Computed values

transition-state theory on r2SCAN+rVV10 run on clean tungsten (110) surface, reaction [C2H3O2]* + Mo(MeCp)(CO)2(NO) → [C2H3O2]Mo(MeCp)(CO)(NO)* + CO (Mo(MeCp)(CO)2(NO) = dicarbonyl(methylcyclopentadienyl)(nitrosyl)molybdenum) at a full inhibitor layer of acetic acid (bound by AcOH → C2H3O2* + ½ H2; 7.4 per nm²), supercell area 1.48 nm², p_gas = 10 Pa (remark: not checked against measurements; an unconfirmed saddle; with estimated vibrations) finished: Arrhenius activation energy for reaction from the adsorbed state (250 °C) = 1.67 eV, log10(A / s⁻¹) for the reaction from the adsorbed state at 250 °C = 8.9, common logarithm of the forward reaction rate coefficient (per second, from the adsorbed state) at 250 °C = -7.2, log10 of the reverse rate constant in s⁻¹ at 250 °C = 8.9, log10 of the probability of reaction per gas-surface collision at 250 °C = -21.1